{"formula": "CuBi2S3F", "sg": "P21/m", "xc": "DFT-PBEsol", "R(589 nm) [%]": 47.77, "refractive index n (λ = 589 nm)": 4.109, "imaginary refractive index (589 nm)": 2.317, "refractive index n (λ = 193 nm)": 1.370, "imaginary refractive index (193 nm)": 1.970}
{"formula": "PtSbS", "sg": "P2_13, no. 198", "case": "pressure: 4 GPa", "xc": "DFT-PBEsol", "R(589 nm) [%]": 41.38, "refractive index n (λ = 589 nm)": 3.632, "imaginary refractive index (589 nm)": 1.824, "refractive index n (λ = 193 nm)": 1.879, "imaginary refractive index (193 nm)": 2.206}